Simulation summary

Y₂NiAs₂(112̄0) slab (P6₃/mmc), 4.0 Å slab by DFT (r2SCAN) -> ionization potential 4.09 eV
GaAl₄PAs₄(0 1 0) slab (Cm), 8.0 Å slab by DFT (r2SCAN) -> ionization potential 5.64 eV
SrAuSbSe₃(0 1 0) slab (P2₁/m), 6.0 Å slab by DFT (PBEsol) -> ionization potential 4.69 eV
Mg₂Zn₃S₄Se(0 1 0) slab (Cm), 7.8 Å slab by HISS+SOC -> ionization potential 7.17 eV
Ga₃N₂P(112̄0) slab (P3m1), 8.5 Å slab by DFT (r2SCAN) -> ionization potential 5.07 eV
HfPtS₃Se (Pm), two-dimensional crystal, 2L by rVV10 (remark: doubtful) -> ionization potential 6.30 eV
CdO, (110)-oriented film, about 11 Å thick, with zinc in place of the outermost cadmium by DFT (LDA) -> ionization potential 6.11 eV
RbBrF₂(112̄0) slab (R3̄m), 6.8 Å slab by hybrid DFT (HSE06) -> ionization potential 6.76 eV
GaO(0 1 0) slab (Immm), 6.0 Å slab by PBEsol+D3 -> ionization potential 5.33 eV
chalcopyrite LiAlTe₂(1 1 0) slab, 11.2 Å slab by DFT (PBEsol) -> ionization potential 5.73 eV
Si₂GeSn(1 0 0) slab (Ama2), H-capped slab of thickness 10.0 Å by sX-LDA -> ionization potential 4.76 eV
CsAlSe₂(1 1 0) slab (Ama2), 13.8 Å slab by DFT (PBEsol) -> ionization potential 5.03 eV
rhombohedral La₂CoMnO₆(112̄0) slab, 10.9 Å slab by r2SCAN+rVV10 -> ionization potential 5.00 eV
Sr₂MgS₃(101̄0) slab (P3̄m1), 14.0 Å slab by TASK -> ionization potential 4.35 eV
K₂TlBr₃(0 0 1) slab (Immm), 20.9 Å slab by DFT (r2SCAN) -> ionization potential 5.15 eV
ZrTeS₄ (P2/m), two-dimensional crystal, 1 ML by r2SCAN+rVV10 -> ionization potential 6.21 eV
RbGeO6I (P312), (11-20) surface, 10.1 Å film by DFT (r2SCAN) -> ionization potential 6.75 eV
In4P3As (P3m1), (11-20) surface, 10.5 Å film by DFT (PBEsol) -> ionization potential 5.23 eV
Mg₂CdTe₃(0 1 0) slab (Cc), 20.5 Å slab by HISS -> ionization potential 6.49 eV
InGaSb₂(0 1 0) slab (Pmn2₁), 18.0 Å slab by HSEsol -> ionization potential 4.76 eV
TiSn₄S₅Se₅ (Cm), two-dimensional crystal, 2L by r2SCAN+rVV10 (remark: doubtful) -> ionization potential 6.22 eV
Ba₃Si₂As₄(0 0 1) slab (C2/c), 12.9 Å slab by hybrid DFT (HSE06) -> ionization potential 4.08 eV
Cd2OS (Cm), (010) surface, 7.7 Å film by hybrid DFT (HSE06) -> ionization potential 6.48 eV
CdSn2I6 (C2/m), sheet, 1 layer by HSE12s -> ionization potential 6.24 eV
GaAl₂P₃(1 1 0) slab (C222₁), 15.5 Å slab by hybrid DFT (HSE06) -> ionization potential 6.02 eV
In₂AsBi(1 1 0) slab (I4̄2d), 9.2 Å slab by TASK -> ionization potential 4.60 eV
Ra₂TeH₂, (101)-oriented film, ~8 Å thick, indexed on the ordered crystal's axes, outermost H replaced by Cl by hybrid DFT (HSE06) -> ionization potential 3.88 eV
KLi₂SbSe₄(1 0 0) slab (I4̄2m), 3.5 Å slab by DFT (LDA) -> ionization potential 5.69 eV
CdClI (P2₁/m), two-dimensional crystal, 2L by MVS -> ionization potential 7.05 eV
Al₃B₅N₅P₃ (Cm), two-dimensional crystal, 1 ML by r2SCAN+D3(BJ)-ATM (remark: doubtful) -> ionization potential 4.93 eV
Ga₂AlBAs₄(0 1 0) slab (Cm), 7.7 Å slab by DFT (PBEsol) -> ionization potential 5.08 eV
Mo2S2SeTe, P substituting for Se in a sheet, 1 in 6 by HISS (remark: doubtful) -> ionization potential 5.60 eV